{"compound": "monolayer-H-terminated 4H-SiC(000-1), one H per surface C atom, after adsorbing 6.1 HCl per nm²", "system": "0.98 nm² supercell", "method": "r2SCAN+rVV10", "remark": "a rebuilt layer, which a real surface needn't reach; from a provisional projection; on the hexagonally stacked one of this polytype's two terraces", "average H–C ICOHP of added H bonded to 1 C [eV]": -8.97, "⟨ICOBI⟩(H–C), added H, CN_C = 1": 0.91}